Q: What does binary-encounter-Bethe (BEB) theory on G0W0 levels//ωB97X-D3(BJ) give for gaseous HfCl4 (name: hafnium tetrachloride) (remark: not checked against measurements)?
A: The total electron-impact ionization cross section at 15 eV is 1.96 Å², the total electron-impact ionization cross section at 20 eV is 6.40 Å², the total electron-impact ionization cross section at 30 eV is 12.0 Å², the total electron-impact ionization cross section at 50 eV is 16.3 Å², the total electron-impact ionization cross section at 70 eV is 17.0 Å² and the total electron-impact ionization cross section at 100 eV is 16.3 Å².

Task: estimate the binary-encounter-Bethe (BEB) theory on G0W0 levels//ωB97X-D3(BJ) result for gaseous TeO3 (name: tellurium trioxide) (remark: not checked against measurements).
Answer: total electron-impact ionization cross section at 15 eV 0.564 Å², total electron-impact ionization cross section at 20 eV 2.31 Å², total electron-impact ionization cross section at 30 eV 4.92 Å², total electron-impact ionization cross section at 50 eV 7.44 Å², total electron-impact ionization cross section at 70 eV 8.24 Å² and total electron-impact ionization cross section at 100 eV 8.36 Å²